DFT results

According to SevenNet-l3i5 (machine-learned potential), Lu4Co2NiZn (R-3m) has a volume of 18.4 Å³/atom.